Computed values

[r2SCAN] ZnTaTi [Cmme, no. 67]: absolute value of eQV_zz/h at the tantalum nucleus = 1103 MHz, highest-frequency Ta NQR line = 236 MHz, principal component of the electric field gradient at the zinc site = -3.29 ×10²¹ V/m², electric field gradient asymmetry η at the zinc nucleus = 0.33, absolute value of eQV_zz/h at the zinc nucleus = 9.71 MHz, highest-frequency Zn NQR line = 2.85 MHz
[r2SCAN] Pd8SiP2 [C2/m, no. 12]: DOS at EF = 0.35 per eV per atom
[r2SCAN] YB2C2 [P4/mbm]: imaginary part of the interband dielectric function at 3 eV = 4.8, imaginary part of the interband dielectric function at 5 eV = 4.6
[r²SCAN+rVV10] RhSCl [P3m1]: average electron effective mass = 1.40 m_e
[r2SCAN] Cr2GeC [R-3m]: principal component of the electric field gradient at the chromium site = 0.23 ×10²¹ V/m², electric field gradient asymmetry η at the chromium nucleus = 0.00, absolute value of eQV_zz/h at the chromium nucleus = 0.848 MHz, highest-frequency Cr NQR line = 0.424 MHz, principal component of the electric field gradient at the germanium site = -18.9 ×10²¹ V/m², electric field gradient asymmetry η at the germanium nucleus = 0.00
[r2SCAN] ZrCo2Cu [P4/mmm]: μ_0M_s = 0.18 T, P(EF) = -84 %
[r2SCAN] NiMnYSi2 [I-4m2, no. 119]: principal component of the electric field gradient at the yttrium site = -0.58 ×10²¹ V/m², electric field gradient asymmetry η at the yttrium nucleus = 0.00, principal component of the electric field gradient at the manganese site = 0.06 ×10²¹ V/m², electric field gradient asymmetry η at the manganese nucleus = 0.00, absolute value of eQV_zz/h at the manganese nucleus = 0.462 MHz, highest-frequency Mn NQR line = 0.139 MHz
[r2SCAN] Pd9CuGa2 [P4/mmm]: real dielectric function ε1(633 nm) = -10, imaginary part of the dielectric function at 633 nm = 20